1. amorphous InGaZnO4, O atom (bonded to 1 In, 1 Ga and 1 Zn; to 1 In, 2 Ga and 1 Zn without the defect; 2.71 Å from the defect) at an O vacancy holding two H (charge +2; as one H on metal and a hydroxyl; the missing O was bonded to 1 In, 1 Ga and 1 Zn; nearest metals Zn at 1.9 Å, Ga at 2.0 Å, In at 2.5 Å, Ga at 2.7 Å and Ga at 3.1 Å): r2SCAN (remark: not checked against measurements; a learned potential made the glass; without the cell's charged background, about 0.2 eV higher per unit of positive charge; with the core hole its sign may differ) O 1s binding energy shift in the initial-state approximation, relative to the O mean in the pristine film 0.13 eV, ΔEB(O 1s, initial state) with respect to the same site in the defect-free cell 0.17 eV